compound; symmetry; system; functional; remark; result; observed
full-Heusler TaFe2Al; Fm-3m; -; PET-OMat-S (machine-learned potential); -; bulk modulus B 221 GPa; -
Pt4GeSi; P-6m2; at 6 GPa; MACE-MPA-0 (machine-learned potential); -; volume 14.8 Å³/atom; -
rutile WO2; P42/mnm; -; DFT (PBEsol); doubtful: it includes the strain energy of another functional's geometry; formation energy per atom -1.94 eV atom⁻¹; WO2 (P21/c): formation enthalpy = -589.5 kJ/mol (298.15 K)
PbGe3Si2N8; Pm; -; DFT (PBE); doubtful; hole effective mass mh* harmonically averaged over directions 2.542 m0; -
Fe2Co3PtNi6; Pm; -; SevenNet-0 (machine-learned potential); -; frequency of the lowest Γ-point optical mode (negative values denote imaginary frequencies) 65.42 cm-1; -
InNbO4; P-4m2; P = 2 GPa; DFT (PBEsol); -; volumetric change -1.126 %; -
Fe2CoNiB4; Pm; [001]–[010] shear strain: +1.8%; DFT (PBEsol); -; net magnetic moment μ 0.14 μB per atom; -
BaCaTiO4; I4mm; +1.6% isotropic strain within the (100) plane; DFT (PBEsol); -; "c lattice constant 12.89 Å; density 4.845 g/cm3; ⟨dNN⟩ 2.122 Å; smallest first-neighbour distance of barium 2.535 Å; distance from Ba to its farthest first-shell neighbor 2.842 Å; out-of-plane strain ε⊥ for the (100) orientation -0.864 %"; -
In2Ga3N5; C2; -2% strain applied along the [010] axis; DFT (PBEsol); doubtful; mean lateral strain ε_lat 0.765 %; -
BaPbSn2O6; P4/mmm; -3% strain along [110], no Poisson relaxation; DFT (PBE); -; "⟨dNN⟩ 2.215 Å; smallest first-neighbour distance of tin 2.049 Å; distance from Sn to its farthest first-shell neighbor 2.100 Å"; -
calcite-type AlBO3; R-3c; -; r2SCAN meta-GGA; -; "frequency of the lowest Γ-point optical mode (negative values denote imaginary frequencies) 322.2 cm-1; average electronic part of the relative permittivity 3.037; mean long-wavelength refractive index 1.743; birefringence n∥ − n⊥ relative to the optic axis -0.073"; -
Ga3AsBi2; Imm2; -; LAK; -; DOS near EF (about ±0.2 eV) 0.020 states/eV per atom; -
Cs2S3; Cmc21; -; DFT (PBEsol); -; "frequency of the lowest Γ-point optical mode (negative values denote imaginary frequencies) 30.87 cm-1; average electronic part of the relative permittivity 4.086; mean long-wavelength refractive index 2.021"; -
Al2WMo; C2/m; -2% isotropic strain within the (001) plane; r2SCAN meta-GGA; -; "a 5.325 Å; lattice parameter b 8.366 Å; c lattice constant 2.732 Å; density 9.406 g/cm3; ⟨dNN⟩ 2.662 Å; smallest first-neighbour distance of tungsten 2.662 Å"; -
MgZn2O3; Imm2; -2.4% strain applied along the [001] axis; DFT (PBEsol); -; volume 11.8 Å³/atom; -
GaInAsN; R3m; -; SCAN; doubtful: it includes the strain energy of another functional's geometry; formation energy per atom 0.17 eV atom⁻¹; -
TaNbP2; Pmm2; -3% biaxial strain in the (001) plane; DFT (PBEsol); -; volume 15.1 Å³/atom; -
TlBr; Fm-3m; keeping the TlI lattice; DFT (PBE); -; calculated electronic band gap 2.66 eV; unstrained TlBr (CsCl type, Pm-3m): band gap = 2.68 eV (indirect)
HfTiSSe3; P3m1; P = 3 GPa; rSCAN; -; calculated electronic band gap 0.00 eV; -
Pb2SnTiO6; I4mm; -; SevenNet-0 (machine-learned potential); -; volume 13.5 Å³/atom; -
TlTaO3; Pbcm; -; DFT (PBEsol); -; frequency of the lowest Γ-point optical mode (negative values denote imaginary frequencies) -104.8 cm-1; -
Zn3SSeTe; P3m1; -; DFT (PBEsol); -; bulk modulus B 62 GPa; -
YBr; P-3m1; on the lattice of YI; LDA+SOC; -; "DOS near EF (about ±0.2 eV) 1.574 states/eV per atom; mean carrier speed at the Fermi energy 1.713 10⁵ m/s"; -
NiBr2; P-3m1; initial structure: 1T (octahedral); DFT-LDA; -; net magnetic moment μ 0.67 μB per atom; -
TiPdNi2Si4; Pm; -3% isotropic strain within the (001) plane; revPBE; -; volume 13.7 Å³/atom; -
HfTaMo2; P4/mmm; -; DFT (PBEsol); -; "in-plane ρ0 × λ (⊥ c) 5.103 10⁻¹⁶ Ω m²; ρλ along the c-axis 5.366 10⁻¹⁶ Ω m²"; -
SiGe; Cm; -0.8% isotropic strain within the (001) plane; GFN1-xTB (tight binding); -; "strain energy per atom 1.502 meV/atom; half-trace of the in-plane stress tensor (compression negative) -1.314 GPa"; -
Sc2GaAlO6; R3; -; DFT (PBE); -; "a 5.171 Å; c lattice constant 13.68 Å; density 4.446 g/cm3; ⟨dNN⟩ 1.955 Å"; -
NiAg3Al3; Cm; -; DFT (PBEsol); -; formation energy per atom -0.22 eV atom⁻¹; -
LuIn2Ge; P4/mmm; -; DFT (PBEsol); -; θD from elastic constants 217.8 K; -
In3BAs4; R3m; -; DFT (PBEsol); -; "a 4.089 Å; c lattice constant 40.70 Å; density 5.538 g/cm3; ⟨dNN⟩ 2.426 Å"; -
K2CuSb; Cmcm; -; DFT (PBE); -; volume 33.5 Å³/atom; -